Relaxed structures from a DFT study of S on N's site next to a vacancy of B in BN (F-43m)

They can include metastable forms and reference structures, such as a clean host or a free molecule. Learned potentials proposed many of the starting structures, and made any amorphous part.

A periodic cell (B127N127S, charge -1, net moment 1 μB), relaxed in r2SCAN:
255
Lattice="-7.2192 7.2192 7.2192 7.2192 -7.2192 7.2192 7.2192 7.2192 -7.2192" pbc="T T T"
B 7.25 5.425 -5.425
B 5.419 7.215 -5.409
N 6.316 6.319 -4.512
N 4.511 8.124 -4.51
B 5.403 5.425 -3.578
B 8.99 5.381 -3.641
B 7.216 7.207 -3.612
B 5.416 9.021 -3.609
N 4.472 2.704 -2.669
N 11.731 2.706 -2.706
N 9.912 4.5 -2.719
N 4.482 6.346 -2.7
N 8.109 6.304 -2.719
N 6.315 8.122 -2.706
N 6.193 4.579 -2.64
B 3.591 1.808 -1.785
B 7.25 1.794 -1.794
B 10.831 1.799 -1.799
B 5.403 3.641 -1.794
B 8.99 3.578 -1.838
B 3.603 5.424 -1.795
B 7.187 5.381 -1.838
B 5.408 7.222 -1.799
B 3.612 9.028 -1.808
N 4.509 0.9 -0.896
N 8.128 0.873 -0.873
N 11.737 0.9 -0.899
N 2.693 2.709 -0.891
N 6.316 2.707 -0.9
N 9.937 2.698 -0.891
N 4.482 4.519 -0.873
N 8.109 4.5 -0.916
N 2.698 6.321 -0.898
N 6.307 6.328 -0.891
N 4.509 8.128 -0.899
N 2.718 9.929 -0.915
B 3.612 0.003 0.001
B 7.225 -0.009 0.011
B 10.831 0.001 0.003
B 1.801 1.808 0.003
B 5.419 1.81 -0.004
B 9.029 1.799 0.003
B 3.601 3.616 0.011
B 7.216 3.607 -0.012
B 10.825 3.603 -0.003
B 1.802 5.414 0.002
B 5.408 5.42 0.003
B 9.012 5.403 -0.016
B 0.004 7.215 -0.004
B 3.61 7.222 0.003
B 7.212 7.216 -0.003
B 1.823 9.027 -0.018
N 0.909 -0.873 0.873
N 4.518 -0.899 0.9
N 8.12 -0.91 0.911
N 11.728 -0.896 0.9
N -0.901 0.905 0.902
N 2.71 0.909 0.9
N 6.318 0.902 0.905
N 9.929 0.9 0.909
N 0.898 2.708 0.905
N 4.511 2.709 0.905
N 8.122 2.706 0.903
N 2.699 4.511 0.911
N 6.315 4.513 0.903
N 9.924 4.511 0.899
N 0.903 6.311 0.901
N 4.509 6.32 0.909
N 8.12 6.315 0.899
N -0.89 8.126 0.907
N 2.713 8.119 0.9
N 0.94 9.923 0.863
B 3.612 -1.799 1.799
B 7.218 -1.808 1.808
B 10.81 -1.786 1.808
B 1.81 0.003 1.799
B 5.416 0.003 1.803
B 9.02 0.003 1.809
B 0 1.802 1.807
B 3.612 1.807 1.803
B 7.219 1.807 1.802
B 10.831 1.803 1.807
B -1.805 3.607 1.805
B 1.801 3.609 1.808
B 5.416 3.61 1.802
B 9.022 3.608 1.8
B -0.001 5.412 1.805
B 3.612 5.411 1.809
B 7.217 5.413 1.8
B -1.797 7.226 1.814
B 1.823 7.201 1.808
B 5.412 7.222 1.807
B 0.115 8.979 1.76
B 3.605 9.029 1.81
B 1.815 10.86 1.794
N 0.969 11.799 2.584
N 4.512 -2.706 2.706
N 8.119 -2.709 2.709
N 11.691 -2.669 2.704
N 2.718 -0.891 2.699
N 6.315 -0.903 2.708
N 9.913 -0.891 2.71
N 0.903 0.903 2.706
N 4.514 0.905 2.707
N 8.117 0.905 2.708
N -0.902 2.707 2.708
N 2.706 2.706 2.708
N 6.317 2.708 2.707
N 9.925 2.708 2.707
N 0.9 4.51 2.709
N 4.514 4.508 2.708
N 8.121 4.512 2.706
N -0.902 6.314 2.709
N 2.718 6.304 2.71
N 6.317 6.316 2.707
N -2.703 8.126 2.721
N 0.94 8.082 2.704
N 4.514 8.121 2.709
N 2.709 9.926 2.707
S -0.679 10.15 2.931
B 7.216 -3.609 3.61
B 10.818 -3.605 3.615
B 5.409 -1.806 3.609
B 9.019 -1.802 3.612
B 3.606 -0.003 3.603
B 7.216 0 3.609
B 10.82 0.011 3.616
B 1.803 1.8 3.609
B 5.414 1.805 3.607
B 9.02 1.808 3.609
B 0 3.607 3.61
B 3.609 3.607 3.609
B 7.219 3.61 3.607
B -1.806 5.412 3.609
B 1.807 5.41 3.612
B 5.417 5.411 3.609
B 9.023 5.414 3.607
B -3.614 7.215 3.614
B 0.004 7.209 3.615
B 3.62 7.211 3.616
B 1.815 9.013 3.641
B 5.411 9.026 3.61
B 3.596 10.826 3.607
B -1.85 8.979 3.725
N 8.119 -4.51 4.51
N 6.314 -2.707 4.512
N 9.919 -2.703 4.517
N 4.508 -0.904 4.511
N 8.117 -0.902 4.512
N 2.705 0.899 4.511
N 6.314 0.902 4.512
N 9.918 0.911 4.511
N -2.705 2.708 4.508
N 0.902 2.705 4.512
N 4.511 2.705 4.512
N 8.119 2.709 4.51
N -0.901 4.51 4.51
N 2.707 4.508 4.512
N 6.318 4.51 4.51
N -2.709 6.311 4.514
N 0.906 6.309 4.517
N 4.52 6.309 4.511
N 2.736 8.092 4.519
N -0.906 8.082 4.55
N 0.969 9.803 4.579
B 7.218 -5.411 5.412
B 5.409 -3.611 5.413
B 9.019 -3.608 5.417
B 3.593 -1.816 5.403
B 7.216 -1.806 5.414
B 1.793 -0.016 5.403
B 5.41 -0.002 5.414
B 9.021 0.002 5.414
B -0.002 1.8 5.414
B 3.607 1.801 5.414
B 7.218 1.804 5.412
B -1.802 3.609 5.412
B 1.803 3.607 5.414
B 5.413 3.609 5.412
B 9.026 3.612 5.411
B -3.608 5.413 5.412
B 0.001 5.41 5.417
B 3.611 5.412 5.414
B 7.221 5.417 5.411
B -1.802 7.201 5.434
B 1.813 7.213 5.424
B 5.417 7.222 5.411
N 8.12 -6.308 6.309
N 6.315 -4.511 6.317
N 4.508 -2.708 6.315
N 8.117 -2.707 6.318
N 2.701 -0.907 6.312
N 6.315 -0.903 6.317
N 0.901 0.899 6.315
N 4.513 0.904 6.322
N 8.122 0.901 6.311
N -0.902 2.707 6.317
N 2.706 2.706 6.317
N 6.317 2.708 6.314
N -2.699 4.511 6.309
N 0.902 4.508 6.318
N 4.51 4.513 6.311
N 8.125 4.516 6.31
N -4.508 6.321 6.309
N -0.901 6.304 6.328
N 2.711 6.309 6.322
N 6.318 6.328 6.304
B 7.225 -7.209 7.211
B 5.416 -5.416 7.222
B 7.216 -3.61 7.22
B 5.41 -1.805 7.218
B 3.607 -0.002 7.217
B -1.807 1.807 7.222
B 1.804 1.801 7.218
B 5.423 1.814 7.226
B -3.6 3.616 7.211
B -0.001 3.607 7.22
B 3.605 3.614 7.216
B 7.224 3.615 7.209
B -5.406 5.424 7.213
B -1.802 5.411 7.222
B 1.803 5.412 7.221
B 5.417 5.434 7.201
N 4.514 -4.513 8.125
N 6.314 -2.707 8.121
N 4.513 -0.898 8.124
N -0.904 0.906 8.125
N 2.711 0.904 8.124
N -2.705 2.709 8.121
N 0.902 2.705 8.121
N 4.516 2.721 8.126
N -4.483 4.519 8.092
N -0.902 4.508 8.125
N 2.701 4.513 8.121
N 6.313 4.55 8.082
B 3.607 -1.805 9.02
B 1.804 -0.002 9.02
B -0.003 1.805 9.024
B 3.616 1.814 9.033
B -1.808 3.61 9.026
B 1.802 3.609 9.024
B 5.369 3.725 8.979
N 4.511 -2.707 9.925
N 2.706 -0.903 9.925
N 0.902 0.902 9.925
N -0.903 2.708 9.927
N 2.704 2.708 9.928
B 3.609 -3.61 10.826
B -0.001 0 10.826
B 1.802 1.804 10.829
N 2.707 -2.707 11.728
N 0.902 -0.902 11.728
N -0.902 0.905 11.728
N 2.701 0.901 11.733
B 1.803 0.002 12.631

A periodic cell (B127N127S, charge -1, net moment 1 μB), relaxed in HSE06:
255
Lattice="-7.1926 7.1926 7.1926 7.1926 -7.1926 7.1926 7.1926 7.1926 -7.1926" pbc="T T T"
N 6.293 8.09 -6.293
B 5.395 7.188 -5.393
N 8.092 4.498 -4.494
N 6.292 6.294 -4.494
N 4.495 8.091 -4.496
B 3.594 3.601 -3.591
B 7.163 3.608 -3.584
B 5.389 5.397 -3.591
B 8.986 5.391 -3.6
B 3.594 7.194 -3.595
B 7.192 7.19 -3.598
N 4.466 2.704 -2.668
N 8.094 2.736 -2.657
N 6.287 4.524 -2.668
N 4.492 6.3 -2.695
B 3.585 1.803 -1.789
B 7.187 1.804 -1.788
B 10.791 1.803 -1.795
B 5.385 3.605 -1.792
B 8.988 3.616 -1.779
B 3.593 5.397 -1.799
B 7.187 5.405 -1.789
B 1.793 7.197 -1.794
B 5.398 7.196 -1.801
B 3.604 8.996 -1.808
B 1.803 10.794 -1.8
N 0.897 0.898 -0.898
N 4.483 0.901 -0.885
N 8.09 0.901 -0.896
N 11.687 0.898 -0.899
N 2.688 2.697 -0.891
N 6.288 2.702 -0.891
N 9.89 2.699 -0.893
N 4.49 4.5 -0.891
N 8.089 4.507 -0.885
N 2.699 6.291 -0.905
N 6.294 6.302 -0.891
N 0.899 8.091 -0.9
N 4.508 8.094 -0.91
N 2.725 9.896 -0.927
B 3.593 0.003 0.005
B 7.192 0 0.002
B 1.794 1.798 0.004
B 5.391 1.8 0.004
B 8.99 1.798 0.002
B 12.587 1.795 0.001
B 3.594 3.595 0.003
B 7.19 3.599 0.004
B 10.787 3.594 0.002
B 1.795 5.376 -0.019
B 5.395 5.397 0.003
B 3.614 7.195 -0.019
B 1.81 9.02 -0.011
B 0.031 10.756 0.034
B 0 14.38 0.002
N 1.018 9.952 0.838
N 0.9 -0.899 0.899
N 4.502 -0.89 0.9
N 8.093 -0.899 0.9
N 2.694 0.9 0.904
N 6.294 0.901 0.901
N 9.889 0.897 0.899
N 0.896 2.696 0.901
N 4.494 2.698 0.903
N 8.089 2.696 0.901
N 11.687 2.694 0.899
N 2.698 4.49 0.898
N 6.293 4.496 0.903
N 9.881 4.488 0.9
N 0.901 6.254 0.861
N 4.5 6.293 0.898
N 2.736 8.089 0.861
N -0.887 11.675 0.912
B 1.841 7.149 1.682
B 3.604 -1.787 1.794
B 7.195 -1.797 1.799
B 10.791 -1.801 1.805
B 1.796 -0.003 1.799
B 5.397 0.004 1.799
B 8.99 0 1.801
B -0.001 1.796 1.798
B 3.595 1.798 1.801
B 7.192 1.799 1.801
B 10.788 1.796 1.799
B 1.798 3.595 1.799
B 5.394 3.596 1.802
B 8.987 3.594 1.799
B -0.006 5.385 1.793
B 3.598 5.392 1.794
B 7.193 5.395 1.801
B 5.396 7.193 1.799
B 3.606 8.996 1.793
B -1.766 10.756 1.83
B 1.81 10.8 1.77
B 0.002 12.575 1.801
S 0.668 8.323 2.467
N 4.508 -2.685 2.696
N 8.092 -2.697 2.697
N 11.678 -2.687 2.705
N 2.698 -0.896 2.697
N 6.297 -0.896 2.697
N 9.887 -0.896 2.698
N 0.898 0.899 2.697
N 4.495 0.9 2.699
N 8.09 0.9 2.698
N -0.898 2.696 2.696
N 2.697 2.698 2.7
N 6.293 2.698 2.699
N 9.886 2.693 2.697
N 0.897 4.493 2.696
N 4.494 4.496 2.699
N 8.09 4.495 2.699
N -0.938 6.254 2.701
N 2.69 6.3 2.684
N 6.293 6.294 2.7
N -2.7 8.091 2.699
N 4.497 8.094 2.696
N 2.736 9.929 2.701
N -0.961 9.952 2.817
B 3.614 -3.576 3.595
B 5.398 -1.795 3.594
B 8.989 -1.796 3.598
B 3.594 -0.001 3.596
B 7.192 0.002 3.6
B -1.796 1.798 3.593
B 1.798 1.796 3.597
B 5.395 1.798 3.602
B 8.988 1.799 3.6
B 0 3.595 3.597
B 3.597 3.596 3.601
B 7.193 3.596 3.602
B 10.785 3.592 3.594
B -1.819 5.376 3.595
B 1.788 5.403 3.588
B 5.394 5.393 3.601
B -0.117 7.149 3.641
B -3.594 7.197 3.592
B 3.588 7.202 3.588
B -1.81 9.02 3.609
B 1.841 9.108 3.641
N 4.5 -4.493 4.497
N 2.699 -2.691 4.499
N 6.294 -2.705 4.487
N 9.883 -2.695 4.498
N 0.897 -0.896 4.497
N 4.492 -0.901 4.49
N 8.09 -0.9 4.493
N -0.896 0.9 4.493
N 2.694 0.899 4.493
N 6.292 0.898 4.496
N 9.89 0.9 4.493
N -2.69 2.697 4.487
N 0.9 2.698 4.496
N 4.497 2.697 4.5
N 8.092 2.698 4.496
N -0.901 4.49 4.497
N 2.694 4.501 4.493
N 6.293 4.494 4.5
N -2.704 6.291 4.499
N 0.884 6.3 4.49
N 4.489 6.296 4.493
N -0.938 8.089 4.536
N 2.69 8.106 4.489
N 6.293 8.09 4.496
B 5.395 -3.598 5.393
B 8.987 -3.6 5.392
B 3.593 -1.797 5.393
B 7.187 -1.807 5.384
B 1.796 -0.001 5.393
B 5.389 -0.005 5.393
B 0.002 1.798 5.394
B 3.599 1.793 5.398
B 7.195 1.796 5.407
B -1.797 3.595 5.393
B 1.801 3.596 5.396
B 5.405 3.586 5.411
B -3.598 5.397 5.393
B -0.006 5.392 5.398
B 3.598 5.393 5.397
B 7.198 5.392 5.398
B -5.394 7.194 5.393
B -1.819 7.195 5.414
B 1.788 7.202 5.387
B 5.394 7.189 5.396
N 6.293 -4.499 6.293
N 4.49 -2.705 6.29
N 8.089 -2.71 6.282
N 2.691 -0.901 6.292
N 6.287 -0.927 6.265
N 0.899 0.9 6.295
N 4.485 0.892 6.285
N -0.896 2.698 6.293
N 2.7 2.697 6.296
N 6.305 2.685 6.308
N -2.69 4.5 6.29
N 0.9 4.496 6.294
N 4.499 4.491 6.299
N 8.099 4.505 6.285
N -4.494 6.3 6.292
N -0.901 6.293 6.3
N 2.694 6.296 6.289
N 6.293 6.29 6.296
B 7.19 -3.6 7.19
B 1.794 -1.795 7.197
B 5.385 -1.804 7.185
B 0 0.004 7.196
B 3.594 -0.005 7.189
B 7.163 -0.012 7.182
B -1.795 1.8 7.19
B 1.803 1.798 7.194
B 5.427 1.767 7.226
B -3.591 3.605 7.185
B 0.002 3.596 7.193
B 3.612 3.586 7.204
B -5.39 5.397 7.189
B -1.797 5.396 7.194
B 1.801 5.393 7.193
B 5.405 5.378 7.204
B 3.597 7.189 7.193
N 6.231 0.779 8.031
N 6.288 -2.704 8.088
N 0.898 -0.896 8.096
N 4.466 -0.927 8.086
N -0.898 0.901 8.094
N 2.696 0.898 8.092
N -2.691 2.702 8.088
N 0.9 2.698 8.092
N 4.508 2.685 8.104
N -4.467 4.524 8.086
N -0.896 4.496 8.092
N 2.7 4.494 8.093
N 4.497 6.29 8.093
B 5.391 -3.6 8.989
B 3.585 -1.807 8.986
B 1.8 0.002 8.991
B 5.383 -0.012 8.962
B 0.002 1.799 8.991
B 3.608 1.796 8.994
B -1.795 3.599 8.989
B 1.803 3.596 8.992
N 4.483 -2.71 9.888
N 2.694 -0.9 9.889
N 0.899 0.9 9.89
N -0.898 2.696 9.888
N 2.696 2.698 9.892
B 1.799 -1.796 10.788
B 0.002 0 10.79
B -1.797 1.798 10.79
B 1.8 1.799 10.787
B 0 3.594 10.786
N 2.698 -2.695 11.683
N 0.899 -0.896 11.686
N 2.694 0.9 11.689
N 0.898 2.693 11.686
B 0 1.796 12.587

A periodic cell (B127N127S, charge -2), relaxed in r2SCAN:
255
Lattice="-7.2192 7.2192 7.2192 7.2192 -7.2192 7.2192 7.2192 7.2192 -7.2192" pbc="T T T"
B 5.414 7.214 -5.411
N 8.116 4.515 -4.516
N 6.313 6.32 -4.51
N 4.511 8.123 -4.511
B 3.606 3.62 -3.603
B 5.403 5.417 -3.603
B 9.012 5.404 -3.621
B 7.215 7.215 -3.612
N 4.479 2.717 -2.676
N 8.124 2.737 -2.669
N 6.306 4.545 -2.676
N 4.504 6.328 -2.701
N 8.116 6.318 -2.708
B 3.601 1.816 -1.799
B 7.215 1.808 -1.801
B 10.84 1.802 -1.792
B 5.403 3.62 -1.802
B 9.015 3.623 -1.793
B 3.602 5.422 -1.801
B 7.208 5.423 -1.799
B 5.414 7.225 -1.805
B 3.614 9.035 -1.812
B 1.81 10.84 -1.807
N 0.902 0.904 -0.903
N 4.502 0.907 -0.891
N 8.123 0.901 -0.897
N 11.739 0.901 -0.894
N 2.696 2.709 -0.893
N 6.312 2.712 -0.895
N 9.928 2.707 -0.895
N 4.504 4.519 -0.892
N 8.116 4.522 -0.891
N 2.705 6.319 -0.904
N 6.315 6.327 -0.893
N 4.522 8.126 -0.911
N 2.738 9.937 -0.934
B 3.608 0.006 0
B 7.22 -0.001 0.002
B 10.834 -0.005 0.006
B 1.801 1.806 0.003
B 5.412 1.808 0.001
B 9.024 1.804 0.002
B 3.606 3.611 0.003
B 7.215 3.612 0.001
B 10.825 3.607 -0.001
B 1.796 5.404 -0.013
B 5.413 5.418 0.003
B 9.018 5.415 0
B 3.62 7.228 -0.012
B 1.79 9.069 0.004
B 0.037 10.799 0.03
B 0.002 14.433 0.001
N 1.009 10.022 0.807
N 0.904 -0.899 0.899
N 4.52 -0.892 0.902
N 8.122 -0.903 0.905
N 11.731 -0.903 0.906
N -0.901 0.902 0.904
N 2.704 0.904 0.905
N 6.318 0.905 0.904
N 9.926 0.901 0.905
N 0.9 2.706 0.905
N 4.511 2.707 0.906
N 8.119 2.705 0.904
N 11.73 2.704 0.903
N 2.708 4.505 0.903
N 6.316 4.512 0.906
N 9.915 4.504 0.902
N 0.905 6.279 0.874
N 4.518 6.315 0.903
N 2.744 8.119 0.874
N -0.895 11.729 0.911
B 1.869 7.155 1.722
B 7.22 -1.804 1.807
B 10.826 -1.803 1.817
B 1.801 -0.004 1.802
B 5.416 0.003 1.804
B 9.021 0.002 1.81
B -0.001 1.803 1.805
B 3.608 1.804 1.807
B 7.218 1.805 1.807
B 10.828 1.804 1.807
B 1.805 3.609 1.807
B 5.417 3.606 1.808
B 9.02 3.608 1.804
B -0.004 5.411 1.802
B 3.621 5.403 1.808
B 7.22 5.415 1.806
B 5.415 7.219 1.807
B 3.613 9.028 1.802
B -1.776 10.799 1.843
B 1.79 10.825 1.76
B -0.002 12.618 1.804
S 0.752 8.271 2.558
N 4.522 -2.698 2.703
N 8.12 -2.706 2.708
N 11.703 -2.679 2.717
N 2.705 -0.901 2.703
N 6.318 -0.9 2.706
N 9.916 -0.893 2.71
N 0.899 0.902 2.705
N 4.511 0.903 2.706
N 8.118 0.905 2.708
N -0.901 2.706 2.705
N 2.707 2.705 2.709
N 6.318 2.706 2.708
N 9.923 2.706 2.706
N 0.904 4.507 2.71
N 4.52 4.504 2.71
N 8.121 4.513 2.706
N -0.932 6.279 2.711
N 2.729 6.295 2.704
N 6.318 6.317 2.709
N 4.517 8.12 2.709
N 2.744 9.956 2.711
N -0.999 10.022 2.814
B 3.62 -3.596 3.601
B 5.414 -1.804 3.605
B 9.018 -1.798 3.615
B 3.603 -0.005 3.605
B 7.215 0.003 3.615
B 10.822 0.005 3.615
B -1.803 1.806 3.607
B 1.802 1.801 3.608
B 5.414 1.802 3.615
B 9.02 1.808 3.615
B 0.001 3.609 3.611
B 3.614 3.604 3.616
B 7.222 3.609 3.615
B -1.818 5.404 3.601
B 1.805 5.411 3.611
B 5.419 5.409 3.616
B 3.612 7.219 3.611
B -1.802 9.069 3.596
B -0.046 10.825 3.596
B -0.084 7.155 3.674
B 1.869 9.108 3.675
N 4.518 -4.512 4.514
N 2.705 -2.705 4.511
N 6.315 -2.716 4.502
N 9.915 -2.7 4.518
N 4.504 -0.908 4.501
N 8.116 -0.9 4.511
N -0.901 0.904 4.51
N 2.697 0.9 4.503
N 6.313 0.901 4.51
N 9.924 0.908 4.511
N -2.699 2.709 4.502
N 0.903 2.705 4.513
N 4.512 2.704 4.513
N 8.123 2.711 4.51
N -0.903 4.505 4.514
N 2.71 4.508 4.516
N 6.32 4.511 4.513
N -2.71 6.319 4.511
N 0.898 6.295 4.535
N 4.516 6.313 4.516
N 2.729 8.126 4.535
N -0.932 8.119 4.55
B 7.22 -5.415 5.414
B 5.413 -3.612 5.411
B 9.018 -3.609 5.414
B 3.602 -1.808 5.408
B 7.208 -1.81 5.407
B 1.799 -0.005 5.409
B 5.403 -0.006 5.412
B 9.012 0.012 5.425
B 0.001 1.804 5.414
B 3.607 1.793 5.413
B 7.218 1.806 5.431
B -1.803 3.611 5.412
B 1.81 3.604 5.42
B 5.428 3.596 5.432
B -3.607 5.422 5.408
B 0.002 5.403 5.427
B 3.617 5.407 5.423
B 7.23 5.417 5.413
B -1.818 7.228 5.426
B 1.805 7.219 5.418
B 5.419 7.214 5.42
N 6.316 -4.515 6.317
N 4.504 -2.717 6.31
N 8.117 -2.718 6.308
N 2.696 -0.908 6.31
N 6.306 -0.933 6.285
N 0.9 0.903 6.316
N 4.484 0.894 6.29
N 8.117 0.907 6.315
N -0.9 2.707 6.317
N 2.707 2.704 6.318
N 6.324 2.7 6.32
N -2.698 4.519 6.31
N 0.904 4.504 6.326
N 4.517 4.506 6.323
N 8.13 4.54 6.29
N -4.507 6.328 6.31
N -0.903 6.315 6.324
N 2.71 6.313 6.321
N 6.32 6.316 6.318
B 5.417 -5.417 7.223
B 7.215 -3.61 7.218
B 5.403 -1.807 7.209
B -0.002 0.003 7.222
B 3.606 -0.006 7.209
B 7.174 0.014 7.223
B -1.805 1.808 7.218
B 1.809 1.802 7.22
B 5.443 1.767 7.249
B -3.608 3.62 7.209
B 0.003 3.606 7.223
B 3.626 3.596 7.233
B -5.409 5.417 7.209
B -1.803 5.418 7.219
B 1.81 5.409 7.225
B 5.428 5.398 7.233
N 6.22 0.796 8.026
N 6.312 -2.714 8.117
N 0.9 -0.9 8.124
N 4.479 -0.933 8.112
N -0.902 0.905 8.124
N 2.704 0.901 8.119
N -2.701 2.712 8.117
N 0.902 2.706 8.124
N 4.514 2.7 8.13
N -4.482 4.545 8.112
N -0.9 4.512 8.122
N 2.707 4.511 8.126
B 5.412 -3.61 9.021
B 3.601 -1.81 9.013
B 1.809 0.003 9.021
B 5.417 0.014 8.98
B 0.001 1.805 9.024
B 3.625 1.806 9.023
B -1.805 3.612 9.021
B 1.809 3.609 9.027
B -3.605 5.423 9.013
N 4.502 -2.718 9.922
N 2.705 -0.9 9.922
N 0.902 0.905 9.924
N 4.509 0.907 9.923
N -0.902 2.705 9.925
N 2.704 2.711 9.929
B 3.608 -3.609 10.824
B 1.809 -1.798 10.824
B 0.004 0.002 10.827
B 3.619 0.012 10.818
B -1.804 1.804 10.83
B 1.809 1.808 10.826
B -0.002 3.608 10.826
N 2.712 -2.7 11.721
N 0.904 -0.893 11.722
N -0.901 0.901 11.732
N 2.705 0.908 11.73
N 0.9 2.705 11.729
B 1.809 0.005 12.628
